Relaxed structures from a DFT study of CHCC adsorbed on Rh(100)

They can include metastable forms and reference structures, such as a clean host or a free molecule. Learned potentials proposed many of the starting structures, and made any amorphous part.

A slab (C3HRh80), relaxed in rev-vdW-DF2 with the first 48 atoms held:
84
Lattice="10.7803 0 0 0 10.7803 0 0 0 22.5" pbc="T T F"
Rh 0 0 6
Rh 2.695 0 6
Rh 5.39 0 6
Rh 8.085 0 6
Rh 0 2.695 6
Rh 2.695 2.695 6
Rh 5.39 2.695 6
Rh 8.085 2.695 6
Rh 0 5.39 6
Rh 2.695 5.39 6
Rh 5.39 5.39 6
Rh 8.085 5.39 6
Rh 0 8.085 6
Rh 2.695 8.085 6
Rh 5.39 8.085 6
Rh 8.085 8.085 6
Rh 1.347 1.347 7.906
Rh 4.043 1.347 7.906
Rh 6.738 1.347 7.906
Rh 9.433 1.347 7.906
Rh 1.347 4.043 7.906
Rh 4.043 4.043 7.906
Rh 6.738 4.043 7.906
Rh 9.433 4.043 7.906
Rh 1.347 6.738 7.906
Rh 4.043 6.738 7.906
Rh 6.738 6.738 7.906
Rh 9.433 6.738 7.906
Rh 1.347 9.433 7.906
Rh 4.043 9.433 7.906
Rh 6.738 9.433 7.906
Rh 9.433 9.433 7.906
Rh 0 0 9.811
Rh 2.695 0 9.811
Rh 5.39 0 9.811
Rh 8.085 0 9.811
Rh 0 2.695 9.811
Rh 2.695 2.695 9.811
Rh 5.39 2.695 9.811
Rh 8.085 2.695 9.811
Rh 0 5.39 9.811
Rh 2.695 5.39 9.811
Rh 5.39 5.39 9.811
Rh 8.085 5.39 9.811
Rh 0 8.085 9.811
Rh 2.695 8.085 9.811
Rh 5.39 8.085 9.811
Rh 8.085 8.085 9.811
Rh 4.043 1.352 11.739
Rh 1.357 4.028 11.711
Rh 4.043 4.03 11.724
Rh 6.728 4.028 11.712
Rh 9.433 4.03 11.707
Rh 4.043 6.747 11.724
Rh 1.363 6.755 11.708
Rh 6.722 6.755 11.707
Rh 9.433 6.75 11.695
Rh 4.043 9.437 11.733
Rh 1.337 1.349 11.751
Rh 6.749 1.35 11.751
Rh 9.433 1.356 11.768
Rh 1.334 9.432 11.751
Rh 6.751 9.432 11.751
Rh 9.433 9.438 11.757
Rh 2.728 5.391 13.53
Rh 5.357 5.391 13.53
Rh 2.693 0 13.558
Rh 5.392 0 13.558
Rh 2.687 2.694 13.56
Rh 5.399 2.694 13.56
Rh 0.154 5.396 13.555
Rh 7.931 5.397 13.555
Rh 2.697 8.089 13.556
Rh 5.388 8.089 13.556
Rh 0.006 10.778 13.573
Rh 8.079 10.778 13.573
Rh 8.123 2.753 13.664
Rh 10.743 2.752 13.663
Rh 8.098 8.056 13.657
Rh 10.767 8.056 13.657
C 9.433 6.638 14.568
C 9.432 5.303 14.949
C 9.433 3.877 15.012
H 9.435 3.405 16.008

A slab (C3HRh80), relaxed in rev-vdW-DF2 with the first 48 atoms held:
84
Lattice="10.7803 0 0 0 10.7803 0 0 0 22.5" pbc="T T F"
Rh 0 0 6
Rh 2.695 0 6
Rh 5.39 0 6
Rh 8.085 0 6
Rh 0 2.695 6
Rh 2.695 2.695 6
Rh 5.39 2.695 6
Rh 8.085 2.695 6
Rh 0 5.39 6
Rh 2.695 5.39 6
Rh 5.39 5.39 6
Rh 8.085 5.39 6
Rh 0 8.085 6
Rh 2.695 8.085 6
Rh 5.39 8.085 6
Rh 8.085 8.085 6
Rh 1.347 1.347 7.906
Rh 4.043 1.347 7.906
Rh 6.738 1.347 7.906
Rh 9.433 1.347 7.906
Rh 1.347 4.043 7.906
Rh 4.043 4.043 7.906
Rh 6.738 4.043 7.906
Rh 9.433 4.043 7.906
Rh 1.347 6.738 7.906
Rh 4.043 6.738 7.906
Rh 6.738 6.738 7.906
Rh 9.433 6.738 7.906
Rh 1.347 9.433 7.906
Rh 4.043 9.433 7.906
Rh 6.738 9.433 7.906
Rh 9.433 9.433 7.906
Rh 0 0 9.811
Rh 2.695 0 9.811
Rh 5.39 0 9.811
Rh 8.085 0 9.811
Rh 0 2.695 9.811
Rh 2.695 2.695 9.811
Rh 5.39 2.695 9.811
Rh 8.085 2.695 9.811
Rh 0 5.39 9.811
Rh 2.695 5.39 9.811
Rh 5.39 5.39 9.811
Rh 8.085 5.39 9.811
Rh 0 8.085 9.811
Rh 2.695 8.085 9.811
Rh 5.39 8.085 9.811
Rh 8.085 8.085 9.811
Rh 1.351 1.345 11.721
Rh 4.043 1.349 11.722
Rh 6.735 1.345 11.721
Rh 9.433 1.333 11.721
Rh 4.043 4.046 11.733
Rh 9.433 4.024 11.735
Rh 1.341 4.052 11.733
Rh 6.745 4.052 11.733
Rh 1.34 6.743 11.746
Rh 4.043 6.734 11.741
Rh 6.745 6.742 11.746
Rh 9.433 6.727 11.744
Rh 1.356 9.432 11.711
Rh 4.043 9.428 11.726
Rh 6.73 9.432 11.711
Rh 9.433 9.433 11.725
Rh 0.014 2.64 13.541
Rh 8.071 2.64 13.541
Rh 0.014 10.779 13.542
Rh 2.697 10.778 13.549
Rh 5.388 10.778 13.549
Rh 8.071 10.779 13.542
Rh 2.7 2.688 13.55
Rh 5.386 2.688 13.55
Rh 2.695 5.385 13.552
Rh 5.39 5.385 13.553
Rh 2.701 8.095 13.554
Rh 5.384 8.095 13.554
Rh 0.043 5.296 13.717
Rh 8.043 5.296 13.718
Rh 0.038 8.125 13.662
Rh 8.047 8.125 13.663
C 9.433 7.34 14.785
C 9.434 4.687 15.187
C 9.432 6.044 15.174
H 9.434 3.962 15.999

A slab (C3HRh80), relaxed in rev-vdW-DF2 with the first 48 atoms held:
84
Lattice="10.7803 0 0 0 10.7803 0 0 0 22.5" pbc="T T F"
Rh 0 0 6
Rh 2.695 0 6
Rh 5.39 0 6
Rh 8.085 0 6
Rh 0 2.695 6
Rh 2.695 2.695 6
Rh 5.39 2.695 6
Rh 8.085 2.695 6
Rh 0 5.39 6
Rh 2.695 5.39 6
Rh 5.39 5.39 6
Rh 8.085 5.39 6
Rh 0 8.085 6
Rh 2.695 8.085 6
Rh 5.39 8.085 6
Rh 8.085 8.085 6
Rh 1.347 1.347 7.906
Rh 4.043 1.347 7.906
Rh 6.738 1.347 7.906
Rh 9.433 1.347 7.906
Rh 1.347 4.043 7.906
Rh 4.043 4.043 7.906
Rh 6.738 4.043 7.906
Rh 9.433 4.043 7.906
Rh 1.347 6.738 7.906
Rh 4.043 6.738 7.906
Rh 6.738 6.738 7.906
Rh 9.433 6.738 7.906
Rh 1.347 9.433 7.906
Rh 4.043 9.433 7.906
Rh 6.738 9.433 7.906
Rh 9.433 9.433 7.906
Rh 0 0 9.811
Rh 2.695 0 9.811
Rh 5.39 0 9.811
Rh 8.085 0 9.811
Rh 0 2.695 9.811
Rh 2.695 2.695 9.811
Rh 5.39 2.695 9.811
Rh 8.085 2.695 9.811
Rh 0 5.39 9.811
Rh 2.695 5.39 9.811
Rh 5.39 5.39 9.811
Rh 8.085 5.39 9.811
Rh 0 8.085 9.811
Rh 2.695 8.085 9.811
Rh 5.39 8.085 9.811
Rh 8.085 8.085 9.811
Rh 1.355 1.346 11.71
Rh 4.043 1.343 11.725
Rh 6.73 1.346 11.711
Rh 9.433 1.347 11.725
Rh 1.351 4.04 11.721
Rh 4.043 4.043 11.722
Rh 6.735 4.04 11.721
Rh 9.433 4.028 11.721
Rh 1.341 6.746 11.733
Rh 4.043 6.741 11.733
Rh 6.744 6.746 11.733
Rh 9.433 6.718 11.735
Rh 1.34 9.437 11.746
Rh 4.043 9.429 11.741
Rh 6.745 9.437 11.746
Rh 9.433 9.422 11.744
Rh 0.014 2.692 13.542
Rh 2.697 2.692 13.548
Rh 5.388 2.692 13.549
Rh 8.071 2.692 13.542
Rh 0.014 5.334 13.541
Rh 8.071 5.334 13.54
Rh 2.701 0.01 13.554
Rh 5.384 0.01 13.554
Rh 2.699 5.383 13.55
Rh 5.386 5.383 13.55
Rh 2.696 8.08 13.552
Rh 5.39 8.08 13.552
Rh 0.037 0.038 13.662
Rh 8.048 0.038 13.662
Rh 0.044 7.989 13.718
Rh 8.042 7.989 13.718
C 9.433 10.031 14.784
C 9.433 7.377 15.188
C 9.432 8.734 15.171
H 9.433 6.656 16.003

A slab (C3HRh80), relaxed in rev-vdW-DF2 with the first 48 atoms held:
84
Lattice="10.7803 0 0 0 10.7803 0 0 0 22.5" pbc="T T F"
Rh 0 0 6
Rh 2.695 0 6
Rh 5.39 0 6
Rh 8.085 0 6
Rh 0 2.695 6
Rh 2.695 2.695 6
Rh 5.39 2.695 6
Rh 8.085 2.695 6
Rh 0 5.39 6
Rh 2.695 5.39 6
Rh 5.39 5.39 6
Rh 8.085 5.39 6
Rh 0 8.085 6
Rh 2.695 8.085 6
Rh 5.39 8.085 6
Rh 8.085 8.085 6
Rh 1.347 1.347 7.906
Rh 4.043 1.347 7.906
Rh 6.738 1.347 7.906
Rh 9.433 1.347 7.906
Rh 1.347 4.043 7.906
Rh 4.043 4.043 7.906
Rh 6.738 4.043 7.906
Rh 9.433 4.043 7.906
Rh 1.347 6.738 7.906
Rh 4.043 6.738 7.906
Rh 6.738 6.738 7.906
Rh 9.433 6.738 7.906
Rh 1.347 9.433 7.906
Rh 4.043 9.433 7.906
Rh 6.738 9.433 7.906
Rh 9.433 9.433 7.906
Rh 0 0 9.811
Rh 2.695 0 9.811
Rh 5.39 0 9.811
Rh 8.085 0 9.811
Rh 0 2.695 9.811
Rh 2.695 2.695 9.811
Rh 5.39 2.695 9.811
Rh 8.085 2.695 9.811
Rh 0 5.39 9.811
Rh 2.695 5.39 9.811
Rh 5.39 5.39 9.811
Rh 8.085 5.39 9.811
Rh 0 8.085 9.811
Rh 2.695 8.085 9.811
Rh 5.39 8.085 9.811
Rh 8.085 8.085 9.811
Rh 1.356 1.34 11.725
Rh 4.043 1.349 11.732
Rh 9.423 1.345 11.72
Rh 6.734 1.36 11.728
Rh 1.369 4.022 11.711
Rh 9.427 4.038 11.715
Rh 4.049 4.057 11.747
Rh 1.346 6.735 11.699
Rh 9.407 6.747 11.728
Rh 1.36 9.44 11.713
Rh 4.033 9.424 11.741
Rh 6.729 9.428 11.733
Rh 9.425 9.441 11.708
Rh 6.753 4.065 11.763
Rh 4.041 6.736 11.755
Rh 6.736 6.735 11.758
Rh 8.078 0.012 13.547
Rh 0.004 2.634 13.53
Rh 10.775 10.779 13.535
Rh 2.694 0 13.556
Rh 5.387 0.006 13.553
Rh 2.705 2.69 13.555
Rh 5.394 2.702 13.557
Rh 8.089 2.698 13.558
Rh 0.025 5.198 13.59
Rh 5.408 5.39 13.576
Rh 5.368 8.098 13.564
Rh 8.057 8.136 13.557
Rh 10.728 8.175 13.599
Rh 2.673 5.404 13.652
Rh 8.176 5.475 13.736
Rh 2.65 8.081 13.663
C 1.33 6.777 14.583
C -0.001 6.719 15.014
C 9.635 5.894 15.184
H 9.407 5.422 16.151
